Computed values

| Crystal | Symmetry | Method | Rigidity modulus [GPa] | E [GPa] |
|---|---|---|---|---|
| Ti4VN5 | C2/m | PBEsol | 197 | 485 |
| NaScSnO4 | Pmc21 | r2SCAN | 72 | 182 |
| Ti3PdPt3AlGe4 | R3m | r2SCAN | 47 | 127 |
| barium bismuth oxide | P-1 | PBEsol | 39 | 102 |
| CsPt6Te2 | Fmmm | r²SCAN+rVV10 | 23 | 62 |
| Hf11N12 | P-3m1 | r2SCAN | 127 | 326 |
| Cu2Mo4O13 | P-1 | r2SCAN | 18 | 47 |
| LiCaLaWO6 | P-1 | r2SCAN | 54 | 138 |